Calculated properties

WTaKO6 [P41]; r²SCAN; formation energy -2.68 eV/atom
Ga2BaSiTe6 [P1]; r2SCAN+rVV10; magnetization M 0.00 μB per atom
La3TlK2Se6 [C2/m]; r2SCAN+rVV10; density ρ 5.11 g/cc; formation energy ΔE_cp relative to the most competing phases -1 meV per atom; cohesive energy E_c 4.70 eV/atom
WReO4 [P21]; r²SCAN; density ρ 10.97 g/cc; formation energy ΔE_cp relative to the most competing phases 98 meV per atom; cohesive energy E_c 6.33 eV/atom; D(E_F) 0.18 per eV per atom